DFT results

HSE06-D3(BJ)//r2SCAN+rVV10 run on amorphous HfO₂ with 6.7 OH/nm², reaction [C6H4N3]* + HfCp(NMe2)3 → NMe2* + [C6H4N3]Hf(C5H5)(NMe2)2* (HfCp(NMe2)3 = (cyclopentadienyl)tris(dimethylamido)hafnium) at a full inhibitor layer of benzotriazole (bound by benzotriazole + OH* → C6H4N3* + H2O; 4.2 per nm²), surface cell area 1.19 nm² (remark: not checked against measurements; a product has no bond to the surface, and might desorb; one patch of a glass that a learned potential made) finished: reaction energy to the adsorbed products, relative to the separated reactants = -0.73 eV
ωB97M-V//r2SCAN+rVV10 run on NH₂/H-terminated Si(100)-(2×1) (one of each per dimer, all NH₂ on the same side of the dimer row), reaction N-H* + HfCl4 → N-HfCl3* + HCl, surface cell area 1.18 nm² (remark: not checked against measurements; the adsorbed by-product has given its proton to another atom) finished: reaction energy to the adsorbed products, relative to the separated reactants = -0.73 eV, byproduct desorption energy, E_des = 1.10 eV
optB88-vdW//r2SCAN+rVV10 run on bare Ru(0001), reaction HfCl4 → HfCl4* (between the inhibitors) at a full inhibitor layer of (dimethylamino)dimethyl(octyl)silane (bound by SiMe2(nOct)(NMe2) → SiC12H28N* + ½ H2; 1.9 per nm²), 1.57 nm² cell (remark: not checked against measurements; the inhibitors move aside, over an unknown barrier) finished: reaction energy to the adsorbed products, relative to the separated reactants = -2.01 eV
rev-vdW-DF2//r2SCAN+rVV10 run on clean TiN(100), reaction RuCpEt(CO)2 → Ru(C5H5)Et(CO)* + CO* (RuCpEt(CO)2 = dicarbonyl(cyclopentadienyl)(ethyl)ruthenium) at a full inhibitor layer of acetic acid (bound by AcOH → C2H3O2* + ½ H2; 5.6 per nm²), surface cell area 1.78 nm² (remark: not checked against measurements; a product has no bond to the surface, and might desorb; its electronic state is in doubt) finished: reaction energy to the adsorbed products, relative to the separated reactants = 1.78 eV
rev-vdW-DF2//r2SCAN+rVV10 run on bare W(110), reaction MoOCl4 → MoOCl3* + Cl* at a full inhibitor layer of butanethiol (bound by BuSH → C4H9S* + ½ H2; 6.1 per nm²), 1.48 nm² cell (remark: not checked against measurements; the inhibitors move aside, over an unknown barrier) finished: reaction energy to the adsorbed products, relative to the separated reactants = -0.46 eV
r2SCAN+rVV10 run on methyl-functionalized amorphous SiO₂ (model of SiOCH) with 2.8 Si-CH₃/nm² and 1.4 OH/nm², reaction O-H* + NiCp2 → O-Ni(C5H5)* + CpH (NiCp2 = bis(cyclopentadienyl)nickel), surface cell area 1.45 nm² (remark: not checked against measurements; one patch of a glass that a learned potential made; the slab may have a lower form) finished: reaction energy to the adsorbed products, relative to the separated reactants = -0.20 eV, ΔE_rxn (separated reactants → separated products) = 0.47 eV, ΔE_rxn (separated reactants → separated products, surface annealed) = 0.35 eV, byproduct desorption energy, E_des = 0.68 eV
optB88-vdW//r2SCAN+rVV10 run on bare Cu(111), reaction HfCp(OMe)3 → Hf(C5H5)(OMe)2* + OMe* (HfCp(OMe)3 = (cyclopentadienyl)trimethoxohafnium) at a full inhibitor layer of acetic acid (bound by AcOH → C2H3O2* + ½ H2; 6.7 per nm²), 1.48 nm² cell (remark: not checked against measurements; the inhibitors move aside, over an unknown barrier) finished: reaction energy to the adsorbed products, relative to the separated reactants = -0.02 eV